Crystal, Space group, Method, Magnetic moment [μB/atom]
TaTi2Hf3N6, C2/m, r2SCAN, 0.00
TaTi3N4, R-3m, r2SCAN, 0.00
Bi2Ca, Cmmm, r2SCAN+rVV10, 0.00
montroydite (HgO), Pnma, r2SCAN+D4, 0.00
Al6CoSi2, P-62m, r2SCAN, 0.00
TiZrO4, Pca2_1, HSE06, 0.00
HfBi2O4S, Pc, r2SCAN+rVV10, 0.00
OsIr3Al4, P4/mmm, r2SCAN, 0.00
chalcopyrite GaCuTe2, -, HSE06+D3, 0.00
HfGeC6, P6_3mc, r2SCAN, 0.00
Ti2HfB6, P6/mmm, r2SCAN+rVV10, 0.00
MnFeNi2B3, Pnma, r2SCAN, 0.65
ZnRbCl3, Cmcm, r2SCAN, 0.00
Ni2MgY6, Immm, r2SCAN, 0.00
HgK2Cl4, Pbam, r2SCAN+rVV10, 0.00
TlCs3SiTe4, P-43n, r2SCAN+rVV10, 0.00
AgSbTeO6, Pna2_1, r2SCAN, 0.00
Ca4Al2Ge2O12, P1, r2SCAN+rVV10, 0.00
Ag6Y2O2Br7Cl, P4mm, r2SCAN, 0.00
CS2, Cmce, rev-vdW-DF2, 0.00
InRhNbLi, F-43m, r2SCAN+rVV10, 0.00
GaNi8Co4, C2/m, r2SCAN, 0.93
AsTeSe4, C2/m, r2SCAN+D4, 0.00
AlAs, Pbam, r2SCAN, 0.00